DFT results

Crystal & Space group & System & Theory & Remark & Result \\
\hline
phosphorus & No. 64 & black-phosphorus-type structure, axes a < c < b, in tension along [010], other stresses relaxed & r²SCAN+rVV10 & - & effective elastic modulus of the slowest sound wave at tensile strain ε = 5% 0.2 GPa \\
regular Si-Si bond with added OH near the interface of Si4O5N2 on Si(001) & - & 1.0 Å into the Si from interface 1 & TASK & one site in one model; a lower structure may be missing; the defect moves or rebonds away from this site; the same calculation in HSE06 missed its lab check & +1/-1 trap level above the silicon valence band edge 0.66 eV \\
a-InGaZnO (In:Ga:Zn = 5:1:3) & - & O atom (bonded to 4 In; 3.16 Å from the defect) at interstitial H (charge -1; as H on metal; nearest metals In at 1.8 Å, In at 2.0 Å, Zn at 2.5 Å, Zn at 2.7 Å and In at 2.9 Å) & r²SCAN & not checked against measurements; a learned potential made the glass; usually not the lowest form at this charge; without the cell's charged background, about 0.2 eV higher per unit of positive charge; with the core hole its sign may differ & initial-state oxygen 1s core-electron binding energy minus its mean value in the film without defects 0.12 eV; change in the atom's initial-state O 1s binding energy on introducing the defect 0.07 eV \\
reaction [WO2(C3H2O4)(OH)(H2O)]⁻ + C3H4O4 ⇌ [WO2(C3H3O4)2(OH)]⁻ + H2O in aqueous solution & - & ligand, in any protonation state: malonate & ωB97M-V/C-PCM//B3LYP-D4 with no outer waters & not checked against measurements, and ωB97M-V/SMD's mean absolute error on binding constants is 9.3 log units & common logarithm of the reaction equilibrium constant at 25 °C -0.6 \\
zinc-blende GaAs & F-43m & Zn on Ga's site next to a vacancy of Ga, in the lowest form on its migration path & GGA-PBEsol & the pair may not be bound; a rival form or path lies close; the same calculation in r2SCAN missed its lab check & lowest principal value of the force dipole tensor at defect charge q = -4, Fermi level at the top of the valence band (positive when it dilates the crystal) -8.0 eV; P2 (principal elastic dipole components ordered P1 ≤ P2 ≤ P3, positive = expansive), q = -4, EF = E_VBM -7.4 eV; maximum principal elastic dipole, charge -4, EF − E_VBM = 0 (positive for expansion) -7.4 eV \\
a rearranged form of amorphous Ta2O5 with OH, after adsorbing 3.1 HCl per nm² & - & 1.27 nm² cell & r²SCAN+rVV10 & from a provisional projection; one patch of a glass that a learned potential made; the starting surface has a lower form & ICOHP_avg,before of retained Ta–O back bonds for surface Ta that ends up bonded to 1 added Cl -6.44 eV; mean ICOHP of remaining tantalum–oxygen back bonds after the modification at surface Ta attached to 1 added Cl -6.20 eV \\
the transition state of the gas-phase ligand exchange ReCl5 + BH3 → ReHCl4 + BH2Cl & - & triplet path, step 1 of 2 & ωB97X-V & - & r_B–Cl (bond formed during the reaction) 2.56 Å; B–Cl Mayer BO (bond made in the reaction) 0.17 \\
As dangling bond (back-bonds to one As, one Ga and one In) near Al2O3 on In0.5Ga0.5As(001) with an As-terminated surface & - & 1.4 Å into the In0.5Ga0.5As from interface 2, the lower As-terminated (001) face of In0.5Ga0.5As against Al2O3, total charge 0, reaction: As-H + H′2 → As-H′ + HH′ & RPBE & one path at one site in one model; an end point may not be fully relaxed; more than one step, with one saddle converged; not checked against measurements & reverse barrier 0.64 eV \\